palladium diffusion along the Σ5 (310)[001] symmetric tilt grain boundary in fcc rhodium | r2SCAN (remark: this method missed its lab check; may depend on the cell's width) | Pd interstitial(cy) migration barrier along [001]: 0.62 eV | Pd interstitial(cy) migration barrier along [1-30]: 0.69 eV
gas-phase oxidative addition Cu(acac) + N2H4 → Cu(acac)(NH2)2, acac: acetylacetonate | PBE0-D3(BJ)//ωB97X-D3(BJ) (remark: the same calculation in ωB97M-V missed its lab check on activation energies; spin-contaminated) | activation enthalpy at 298 K relative to the separated reactants on the singlet surface: 31.9 kJ/mol